Ba2Sr2As2O (space group I4/mmm); r2SCAN+rVV10 and r2SCAN; mean energy of the longitudinal polar phonons 24 meV
TeSe2 (space group P21); r2SCAN and r2SCAN+rVV10; refractive index for light polarized along z 2.793; refractive index nb (E ∥ b) 3.479; n (E ∥ a) 3.798